InAs, Ge_As defect / DD-RSH-CAM (remark: spin-orbit coupling matters here, and is left out; may be too deep; this method missed its lab check) / (-/0) level relative to the valence band maximum 0.25 eV / (-/0) level's depth below the conduction band minimum 0.29 eV [experiment: InAs (F-43m): defect level above the valence band 14 meV, or 0.014 eV (for Ge, acceptor, As site), defect level above the valence band 0.014 eV (for Ge, acceptor)]
ZrO2 (space group Pca21), interstitial Li / r2SCAN with HSE06 band edges + a polaron self-interaction correction (remark: the carriers may be the host's own; a lower state may be missing; the host's gap may be too narrow; the carriers probably lie mostly on the host's atoms) / (0/+) level relative to the valence band maximum 4.79 eV / (0/+) level's depth below the conduction band minimum 0.71 eV